crystal  system  method  remark  orders of magnitude in uptake-rate ratio, oxidized Mo over SiO2, at 150 °C  orders of magnitude in uptake-rate ratio, oxidized Mo over SiO2, at 250 °C  orders of magnitude in uptake-rate ratio, oxidized Mo over SiO2, at 350 °C
native molybdenum oxide, modeled as amorphous MoO3 with 4.1 OH groups per nm², compared with amorphous SiO2 with 4.1 OH groups per nm²  initial uptake of HfCl4 with no inhibitor, precursor pressure of 10 Pa  transition-state theory on rev-vdW-DF2//r2SCAN+rVV10 (no better than guessing on published processes)  this method missed its lab check on sticking probabilities; first steps on ideal surfaces, not a film's selectivity; one patch of a glass that a learned potential made; the slab has a lower form; this approach missed its lab check on selectivity  -0.1  0.0  0.2